CaPdAlSi2 (I-4m2) was studied in r2SCAN, where its average net Bader charge per Ca atom equals 1.37 e, its average net Bader charge per Pd atom equals -0.98 e, its average net Bader charge per Al atom equals 1.87 e and its average net Bader charge per Si atom equals -1.13 e. silver palladium fluoride (Ag₅PdF₈) (I4̄) was studied in r2SCAN, where its average net Bader charge per Ag atom equals 0.87 e, its average net Bader charge per Pd atom equals 1.17 e and its average net Bader charge per F atom equals -0.69 e. Within r2SCAN, Ca2MgO3 (P-3m1) is found to have an average net Bader charge per Ca atom of 1.51 e, an average net Bader charge per Mg atom of 1.74 e and an average net Bader charge per O atom of -1.59 e. yttrium gold carbide (Y₃AuC) (Pnma) was studied in r2SCAN, where its average net Bader charge per Y atom equals 1.56 e, its average net Bader charge per Au atom equals -2.29 e and its average net Bader charge per C atom equals -2.38 e. Within r2SCAN, LaFe9Si4 (I4/mcm) is found to have an average net Bader charge per La atom of 1.54 e, an average net Bader charge per Fe atom of 0.03 e and an average net Bader charge per Si atom of -0.44 e. Ni₅Nb(PO₄)₆ (R3) was studied in r2SCAN+U, where its average net Bader charge per Ni atom equals 1.50 e, its average net Bader charge per Nb atom equals 2.97 e, its average net Bader charge per P atom equals 3.89 e and its average net Bader charge per O atom equals -1.41 e. Within r2SCAN, Li₄Y₃SbS₈ (R3̄m) is found to have an average net Bader charge per Li atom of 0.91 e, an average net Bader charge per Y atom of 2.02 e, an average net Bader charge per Sb atom of 1.32 e and an average net Bader charge per S atom of -1.38 e. Within r2SCAN, B19 MoRh is found to have an average net Bader charge per Mo atom of 0.67 e and an average net Bader charge per Rh atom of -0.67 e. Hf₆ON (P3̄1c) was studied in r2SCAN, where its average net Bader charge per Hf atom equals 0.59 e, its average net Bader charge per O atom equals -1.52 e and its average net Bader charge per N atom equals -2.00 e. Within r2SCAN, the Y-Mg-Pd compound YMgPd₆ (P4/mmm) is found to have an average net Bader charge per Y atom of 1.74 e, an average net Bader charge per Mg atom of 1.61 e and an average net Bader charge per Pd atom of -0.56 e. Mg5O4(OH)2 (P-3m1) was studied in r2SCAN+rVV10, where its average net Bader charge per Mg atom equals 1.75 e, its average net Bader charge per O atom equals -1.64 e and its average net Bader charge per H atom equals 0.56 e. rubidium potassium hydride (Rb₅K₃H₈) (R3̄m) was studied in r2SCAN+rVV10, where its average net Bader charge per Rb atom equals 0.77 e, its average net Bader charge per K atom equals 0.79 e and its average net Bader charge per H atom equals -0.77 e. Ba2PdCuAl6 (R-3m) was studied in r2SCAN, where its average net Bader charge per Ba atom equals 1.16 e, its average net Bader charge per Pd atom equals -3.56 e, its average net Bader charge per Cu atom equals -1.34 e and its average net Bader charge per Al atom equals 0.43 e. the Ag-Bi compound Ag₂Bi (Fd3̄m) was studied in r2SCAN, where its average net Bader charge per Ag atom equals -0.10 e and its average net Bader charge per Bi atom equals 0.21 e. Within r2SCAN, gold gallium antimonide (Au₃GaSb) (P2₁/m) is found to have an average net Bader charge per Au atom of -0.44 e, an average net Bader charge per Ga atom of 0.70 e and an average net Bader charge per Sb atom of 0.63 e. LaYbO₃ (lanthanum ytterbium oxide) (Pnma) was studied in r2SCAN, where its average net Bader charge per La atom equals 2.11 e, its average net Bader charge per Yb atom equals 2.11 e and its average net Bader charge per O atom equals -1.41 e.